According to r2SCAN, orthorhombic cobalt ditelluride(101) surface [Pnnm, no. 58] (slab: large) has a r²SCAN ΔE_ads(F) of 0.16 eV. At the r2SCAN level, HgTi(001) surface [P4/nmm, no. 129] (slab: large) shows a r²SCAN ΔE_ads(F) of -0.06 eV. According to r2SCAN, Pd3Ni5(0001) surface [R-3m, no. 166] (slab: large) has a r²SCAN ΔE_ads(F) of 0.05 eV. At the r2SCAN level, Al3Ru2(001) surface [I4/mmm, no. 139] (slab: large) shows a r²SCAN ΔE_ads(F) of -1.94 eV. At the r2SCAN level, AuFeB(010) surface [Cmcm, no. 63] shows a r²SCAN ΔE_ads(F) of 0.48 eV. According to r2SCAN, Pt3Ni(0001) surface [P-3m1, no. 164] (slab: large) has a r²SCAN ΔE_ads(F) of 0.66 eV. At the r2SCAN level, AlAu2Ir2Ti2(001) surface [Amm2, no. 38] shows a r²SCAN ΔE_ads(F) of 0.12 eV. At the r2SCAN level, the (0001) surface of Pd2Cu [P63/mmc] (slab: large) shows a r²SCAN ΔE_ads(F) of 0.66 eV.